Computed values

tetragonal SrTiO3 (space group I4/mcm), Ag on Ti's site, charge 0, spin 1/2, about C1 symmetry, nucleus: Ti with 6 O at 1.87 to 2.05 Å, 3.96 Å from the atom with the most spin, mean of 2 alike | hybrid DFT (HSE06) (remark: hardly checked against measurements for such a metal; this charge is never the stable one; some of the distortion may be the host's own) | principal value of A(⁴⁷Ti) with the smallest magnitude -9.19 MHz | principal titanium-47 hyperfine parameter of intermediate magnitude -9.40 MHz | ⁴⁷Ti principal hyperfine coupling constant (largest in magnitude) -16.7 MHz | core-polarization contribution to the ⁴⁷Ti isotropic hyperfine coupling 1.03 MHz